Calculated properties

With LDA on r²SCAN+rVV10 geometries, we obtain for a free-standing (110) film of 2 cation layers cut from non-polar orthorhombic (Pbcn) HfO2 (indexed on a 4.9 × 5.7 × 5.2 Å cell, bare) (remark: not checked against measurements) a γ$_{surf}$ (mean of both faces) of 1.53 J/m^2, an energy with respect to the bulk monoclinic (P21/c) phase of 1121.2 meV per cation, a parent-crystal ΔE vs. bulk monoclinic (P21/c) of 184.9 meV per cation and an absolute value of the vacuum-level discontinuity across the film of 0.00 eV.
Calculations on the B step (close-packed, with a triangular microfacet) on the (111) surface of NiSi$_{2}$ (nickel disilicide) (CaF2-type, no reconstruction, vicinal (110) with 4.4 Å wide terraces ending in a complete Si-Ni-Si trilayer, step one trilayer high, lowest-energy edge (PBEsol, mid-range μ), stoichiometric, minimum edge CN = 6 on Ni) with PBEsol yield a step relaxation energy per period (unrelaxed minus relaxed) of 105 meV, a number of extra broken bonds per step period relative to the terraces (2.80 Å cutoff) of 1.33, a periodicity L along the step direction of 3.81 Å and a ledge height of 3.11 Å.
With r²SCAN ΔSCF on r²SCAN+rVV10 geometries, we obtain for an O atom (in C2H5O; bonded to C, and to Zn of the surface; accepting 2 H bonds from O) of reacted EtOH (split into C2H5O (on Zn) and H (on O)) on hydroxylated wurtzite ZnO(0001) with a bridging OH density of 5.6 × 10¹⁴ cm⁻² (θ = 0.92 nm⁻²) (remark: the slab has an unscreened polarization field; other products may be lower) a ΔBE_final(O 1s) vs. substrate peak of 1.01 eV.
Calculations on a vacancy on the N sublattice in zincblende boron nitride (defect charge +2, electron spin 1/2, local symmetry close to T$_{d}$) with PBEsol on HSE06 geometries yield a spin population summed over all B atoms of 0.79 electrons and a spin population summed over all N atoms of 0.21 electrons.